Calculated properties

Task: estimate the evGW0@PBEsol result for SiC [P3m1, trigonal].
Answer: computed band gap 1.78 eV
Measurements on SiC (2H, P63mc) find a band gap of 3.3 eV (indirect).

Task: estimate the LAK result for CrSn2O6 [P42/mnm, tetragonal].
Answer: volume 11.4 Å³ per atom

Task: estimate the GFN1-xTB (tight binding) result for Pb4ZnTe5 [C2/m, monoclinic] (remark: without LO-TO splitting).
Answer: highest zone-center phonon 154 cm⁻¹

Task: estimate the PBEsol result for GdY3Sc4O12 [Pm, monoclinic].
Answer: volume 12.1 Å³ per atom

Task: estimate the HSE06 result for Ti6Ge2Si [P-62m].
Answer: lowest optical phonon at the zone centre (negative if imaginary) 146.6 cm⁻¹

Q: What does rev-vdW-DF2 give for Xe [Fm-3m, cubic] (under 4 GPa)?
A: The hole mass (harmonic mean over directions) is 0.776 m_e.

Task: estimate the HSE06 result for Nb2FeZn [P4/mmm, tetragonal].
Answer: density of states within about 0.2 eV of the Fermi level 0.501 states/eV per atom and mean Fermi velocity 5.265 10⁵ m/s

Q: What does PBEsol give for Ti2CrPt9 [P4/mmm]?
A: The computed band gap is 0.00 eV.

Task: estimate the PET-MAD-S 1.6 (machine-learned potential) result for MgSiSbAs [I212121, orthorhombic].
Answer: lowest optical phonon at the zone centre (negative if imaginary) 70.97 cm⁻¹

Task: estimate the r2SCAN result for Ag2PdO2 [Immm] (+1% biaxial strain in the (010) plane).
Answer: lowest optical phonon at the zone centre (negative if imaginary) 35.16 cm⁻¹

Task: estimate the r2SCAN result for CaTiH4 [R-3m].
Answer: lowest optical phonon at the zone centre (negative if imaginary) 172.3 cm⁻¹

Q: What does v2-sregTM give for Rb3RhO4 [I4/mmm, tetragonal] (-1% axial strain in the [100] direction)?
A: The density of states within about 0.2 eV of the Fermi level is 0.332 states/eV per atom, the spin polarisation near the Fermi level is 99.47 % and the largest spin moment on one atom is 0.912 μB.

Task: estimate the HSE06 result for YGaO3 [Imma].
Answer: formation energy -2.84 eV per atom

Task: estimate the r2SCAN result for VSn [P213, cubic] (fixed VGe cell).
Answer: computed band gap 0.00 eV

Task: estimate the HSE06 result for Hf3SnO2 [C2/m].
Answer: volume 15.9 Å³ per atom

Q: What does rVV10 give for NbS2 [P63/mmc, hexagonal] (-3% axial strain in the [11-20] direction)?
A: The volume is 19.4 Å³ per atom.